Calculated properties

* otherwise H-terminated Si(110), gain peak (mostly the Si-H stretch of SiH bonded to three Si) in the infrared difference spectrum (after less before, reacting groups only, field normal to the surface, 20 cm-1 line width) of the step SiH3CH3(g) → SiH2CH3* + H* (at two bonded surface atoms (bare Si and bare Si)), supercell cross-section 1.3 nm²: r2SCAN+rVV10 (remark: not checked against measurements; this method's intensities are noisy on Si and Ge, and weak ones by twofold or more; the product may have lower forms) infrared intensity gained (per cell, as that of one line of the same height) 14 km/mol
* α-cristobalite SiO₂(101) surface with 4.9 single silanol groups per nm², gain peak (mostly the O-H stretch of weakly hydrogen-bonded OH bonded to Si; the lower in wavenumber of 2 such) in the infrared difference spectrum (after less before, reacting groups only, field normal to the surface, 20 cm-1 line width) of the step O-H* + HfCl4 → O-HfCl3* + HCl, supercell cross-section 1.6 nm²: r2SCAN+rVV10 (remark: not checked against measurements; the product may have lower forms) infrared intensity gained (per cell, as that of one line of the same height) 110 km/mol
* H-terminated Ge(100)-(2×1) (one H per dimer atom), gain peak (mostly the wag of CH2 bonded to C and N) in the infrared difference spectrum (after less before, reacting groups only, field normal to the surface, 20 cm-1 line width) of the step Ge-H* + Hf(NEtMe)4 → Ge-Hf(NEtMe)3* + HNEtMe, supercell cross-section 1.3 nm²: r2SCAN+rVV10 (remark: not checked against measurements; this method's intensities are noisy on Si and Ge, and weak ones by twofold or more; the product may have lower forms) infrared intensity gained (per cell, as that of one line of the same height) 23 km/mol
* hydroxylated monoclinic HfO2(-111), with 2.3 terminal OH and 2.3 bridging OH per nm², gain peak (mostly the symmetric C-H stretch of CH3 bonded to C) in the infrared difference spectrum (after less before, reacting groups only, field normal to the surface, 20 cm-1 line width) of the step O-H* + ZnEt2 → O-ZnEt* + C2H6, 1.3 nm² cell: r2SCAN+rVV10 (remark: not checked against measurements; the product may have lower forms) infrared intensity gained (per cell, as that of one line of the same height) 4.9 km/mol
* clean Si0.5Ge0.5(001)-2×1, gain peak (mostly the Si-H stretch of SiH bonded to two Ge and Si) in the infrared difference spectrum (after less before, reacting groups only, field normal to the surface, 20 cm-1 line width) of the step SiH4(g) → SiH3* + H* (at the two atoms of one dimer (bare Si and bare Si)), supercell cross-section 2.5 nm²: r2SCAN+rVV10 (remark: not checked against measurements; this method's intensities are noisy on Si and Ge, and weak ones by twofold or more; the product may have lower forms) infrared intensity gained (per cell, as that of one line of the same height) 13 km/mol
* β-Si3N4(0001) with 6.0 NH2 and 6.0 NH per nm², gain peak (mostly the scissor of NH2 bonded to Hf and Si; the lower in wavenumber of 2 such) in the infrared difference spectrum (after less before, reacting groups only, field normal to the surface, 20 cm-1 line width) of the step N-H* + Hf(OMe)4 → N-Hf(OMe)3* + MeOH, 1.5 nm² cell: r2SCAN+rVV10 (remark: not checked against measurements; the product may have lower forms) infrared intensity gained (per cell, as that of one line of the same height) 26 km/mol
* hydroxylated α-Al₂O₃(0001) surface with 15.3 bridging OH groups per nm², gain peak (mostly the O-H stretch of hydrogen-bonded OH bonded to two Al; the higher in wavenumber of 2 such) in the infrared difference spectrum (after less before, reacting groups only, field normal to the surface, 20 cm-1 line width) of the step O-H* + O-MoF5* → (O)2MoF4* + HF (earlier: MoF6 binds at O-H and loses F as HF), supercell cross-section 1.4 nm²: r2SCAN+rVV10 (remark: not checked against measurements; the product may have lower forms) infrared intensity gained (per cell, as that of one line of the same height) 34 km/mol
* adsorbate-free Ru(0001), gain peak (mostly the rock of CH3 bonded to N; the higher in wavenumber of 2 such) in the infrared difference spectrum (after less before, reacting groups only, field normal to the surface, 20 cm-1 line width) of the step Hf(NMe2)4 → Hf(NMe2)3* + NMe2*, supercell cross-section 1.0 nm²: r2SCAN+rVV10 (remark: not checked against measurements; the product may have lower forms) infrared intensity gained (per cell, as that of one line of the same height) 17 km/mol
* adsorbate-free Cu(111), gain peak (mostly the antisymmetric deformation of CH3 bonded to C) in the infrared difference spectrum (after less before, reacting groups only, field normal to the surface, 20 cm-1 line width) of the step EtSH → SEt* + H* (EtSH dissociates at a bond to H), supercell cross-section 0.9 nm²: r2SCAN+rVV10 (remark: not checked against measurements; the product may have lower forms) infrared intensity gained (per cell, as that of one line of the same height) 7.3 km/mol
* clean AlAs(110), gain peak (mostly the antisymmetric C-H stretch of CH3 bonded to C; the 2nd highest in wavenumber of 3 such) in the infrared difference spectrum (after less before, reacting groups only, field normal to the surface, 20 cm-1 line width) of the step AsH2C(CH3)3(g) → AsHC(CH3)3* + H* (at two bonded surface atoms (bare Al and bare As)), 1.4 nm² cell: r2SCAN+rVV10 (remark: not checked against measurements; the product may have lower forms) infrared intensity gained (per cell, as that of one line of the same height) 14 km/mol
* clean Si0.75Ge0.25(001)-2×1, gain peak (mostly the antisymmetric Si-H stretch of SiH2 bonded to Si) in the infrared difference spectrum (after less before, reacting groups only, field normal to the surface, 20 cm-1 line width) of the step Si2H6(g) → Si2H5* + H* (at the two atoms of one dimer (bare Si and bare Si)), 2.4 nm² cell: r2SCAN+rVV10 (remark: not checked against measurements; this method's intensities are noisy on Si and Ge, and weak ones by twofold or more; the product may have lower forms) infrared intensity gained (per cell, as that of one line of the same height) 43 km/mol
* hydroxylated wurtzite ZnO(0001), with 5.6 bridging OH per nm², gain peak (mostly the O-H stretch of OH bonded to three Zn) in the infrared difference spectrum (after less before, reacting groups only, field normal to the surface, 20 cm-1 line width) of the step O-H* + SiMe3(NMe2) → O-SiMe3* + HNMe2, 1.1 nm² cell: r2SCAN+rVV10 (remark: not checked against measurements; the slab has an unscreened polarization field; the product may have lower forms) infrared intensity gained (per cell, as that of one line of the same height) 12 km/mol
* hydroxylated m-ZrO₂(-111) with 4.5 bridging OH/nm², gain peak (mostly the symmetric C-H stretch of CH3 bonded to Si) in the infrared difference spectrum (after less before, reacting groups only, field normal to the surface, 20 cm-1 line width) of the step O-H* + SiMe3(NMe2) → O-SiMe3* + HNMe2, supercell cross-section 1.3 nm²: r2SCAN+rVV10 (remark: not checked against measurements; the product may have lower forms) infrared intensity gained (per cell, as that of one line of the same height) 1.3 km/mol
* hydroxylated MgO(111), with 13.1 bridging OH per nm², gain peak (mostly the O-H stretch of weakly hydrogen-bonded OH bonded to Hf and three Mg) in the infrared difference spectrum (after less before, reacting groups only, field normal to the surface, 20 cm-1 line width) of the step O-H* + HfCl4 → O-HfCl3* + HCl, supercell cross-section 0.9 nm²: r2SCAN+rVV10 (remark: not checked against measurements; the product may have lower forms) infrared intensity gained (per cell, as that of one line of the same height) 3.5 km/mol
* (0001) face of 4H-SiC with each surface silicon capped by a single hydrogen atom, gain peak (mostly the umbrella of CH3 bonded to Si) in the infrared difference spectrum (after less before, reacting groups only, field normal to the surface, 20 cm-1 line width) of the step Si-H* + SiMe3(NMe2) → Si-SiMe3* + HNMe2, supercell cross-section 1.0 nm²: r2SCAN+rVV10 (remark: not checked against measurements; the product may have lower forms) infrared intensity gained (per cell, as that of one line of the same height) 7.7 km/mol
* AlN(10-10) slab with a single H adsorbed on every top-layer N and a single NH₂ on every top-layer Al, gain peak (mostly the bend of NH bonded to Al and Si) in the infrared difference spectrum (after less before, reacting groups only, field normal to the surface, 20 cm-1 line width) of the step N-H* + SiMe3(NMe2) → N-SiMe3* + HNMe2, supercell cross-section 0.9 nm²: r2SCAN+rVV10 (remark: not checked against measurements; the product may have lower forms) infrared intensity gained (per cell, as that of one line of the same height) 48 km/mol
* clean Si0.25Ge0.75(001)-2×1, gain peak (mostly the symmetric Si-H stretch of SiH2 bonded to two Si) in the infrared difference spectrum (after less before, reacting groups only, field normal to the surface, 20 cm-1 line width) of the step Si2H6(g) → Si2H5* + H* (at the two atoms of one dimer (bare Si and bare Si)), supercell cross-section 2.5 nm²: r2SCAN+rVV10 (remark: not checked against measurements; this method's intensities are noisy on Si and Ge, and weak ones by twofold or more; the product may have lower forms) infrared intensity gained (per cell, as that of one line of the same height) 23 km/mol